Computed values

* Hf3InTi2 in Cmmm, #65: AM05 volume per atom 19.8 Å^3/atom
* Ag2BaTe2 in I4/mmm, #139: PBEsol volume per atom 27.8 Å^3/atom
* GeHfN2O in I4mm, #107: r²SCAN volume per atom 15.2 Å^3/atom
* AsB5N4 in Imm2, #44: HSE06 volume per atom 7.1 Å^3/atom
* LiSr2NSe in P4/mmm: PBEsol+D3 volume per atom 20.8 Å^3/atom
* CdMgSSe2Sn in Cm, #8: HSE06 volume per atom 22.7 Å^3/atom
* NiNbVO6 in P1: HSE06 volume per atom 11.6 Å^3/atom
* Sc2In2GaN5 in R3m: PBEsol volume per atom 11.4 Å^3/atom